First-principles data

crystal  case  method  remark  isotropic hyperfine constant a of yttrium-89 [MHz]  axial component b of the ⁸⁹Y hyperfine tensor (where A∥ = a + 2b) [MHz]
bixbyite Y₂O₃  Hᵢ-Hᵢ complex, charge -1, spin 1/2, about C3 symmetry, nucleus: Y with 6 O at 2.25 to 2.34 Å, 4.44 Å from the atom with the most spin, mean of 3 alike  PBEsol on HSE06 geometries  this charge is never the stable one; the isotropic part lacks core polarization  -2.30  -0.27